* ZnMg2Te3 (#9), temperature: 300, mass of: Mg, mass: 112.4: Boltzmann equation in r2SCAN+rVV10, with Mg's mass set to 112.4 share of the heat-carrying phonons' scattering that is by four-phonon collisions at 300 K by the Boltzmann equation in r2SCAN, with one element's mass changed 15.4 %, free path beyond which half of the heat is carried at 300 K by the Boltzmann equation in r2SCAN, with one element's mass changed 144.7 nm, lattice thermal conductivity along a at 300 K by the Boltzmann equation in r2SCAN, with one element's mass changed 6.17 W/(m K), lattice thermal conductivity along b at 300 K by the Boltzmann equation in r2SCAN, with one element's mass changed 5.56 W/(m K), lattice thermal conductivity along c at 300 K by the Boltzmann equation in r2SCAN, with one element's mass changed 6.08 W/(m K)
* AlSc3O6 (#148), temperature: 300, mass of: Al, mass: 200.0: Boltzmann equation in r2SCAN, with Al's mass set to 200 share of the heat-carrying phonons' scattering that is by four-phonon collisions at 300 K by the Boltzmann equation in r2SCAN, with one element's mass changed 2.3 %, free path beyond which half of the heat is carried at 300 K by the Boltzmann equation in r2SCAN, with one element's mass changed 105.1 nm, lattice thermal conductivity along a at 300 K by the Boltzmann equation in r2SCAN, with one element's mass changed 11.26 W/(m K), lattice thermal conductivity along b at 300 K by the Boltzmann equation in r2SCAN, with one element's mass changed 11.26 W/(m K), lattice thermal conductivity along c at 300 K by the Boltzmann equation in r2SCAN, with one element's mass changed 10.55 W/(m K)
* Zn2MgTe3 (#9), temperature: 300, mass of: Mg, mass: 65.4: Boltzmann equation in r2SCAN, with Mg's mass set to 65.4 share of the heat-carrying phonons' scattering that is by four-phonon collisions at 300 K by the Boltzmann equation in r2SCAN, with one element's mass changed 17.0 %, free path beyond which half of the heat is carried at 300 K by the Boltzmann equation in r2SCAN, with one element's mass changed 271.1 nm, lattice thermal conductivity along a at 300 K by the Boltzmann equation in r2SCAN, with one element's mass changed 11.17 W/(m K), lattice thermal conductivity along b at 300 K by the Boltzmann equation in r2SCAN, with one element's mass changed 10.38 W/(m K), lattice thermal conductivity along c at 300 K by the Boltzmann equation in r2SCAN, with one element's mass changed 10.95 W/(m K)